Calculated properties

With r2SCAN, we obtain for La₃TaO₇ (space group #2) a n(O 2p) per atom summed over filled states of 4.8 and a barycentre of the filled part of the O 2p band referenced to the valence band edge E_v of -1.59 eV.